B1 zinc oxide was studied in PBE (remark: doubtful), where its n∞ (orientational average) equals 2.352. Measurements on ZnO (wurtzite, P63mc) find a refractive index of 2 (300 K).

Within LDA, SrTiO3 (strontium titanate) (space group Amm2) (uniaxial strain ∥ [100]: -0.8%) is found to have a n∞ (orientational average) of 2.482. Measurements on unstrained SrTiO3 (phase not stated) find a refractive index of 2.38 (4.2 to 300 K).

Al2YLaO6 (space group R32) (uniaxial strain ∥ [11-20]: +3.6%) was studied in r²SCAN+D3(BJ), where its n∞ (orientational average) equals 2.037.